First-principles data

We ran DFT (r2SCAN) on monoclinic Er$_{2}$Co$_{3}$Si$_{5}$ (space group C2/c, #15) (remark: 4f moments left out) and found that its d ln M/d ln V is 5.32 and its bulk modulus (K) is 153 GPa.
We ran DFT (r2SCAN) on SrMnCoAs2 (space group I-4m2) and found that its d ln M/d ln V is 0.59 and its bulk modulus (K) is 54.5 GPa.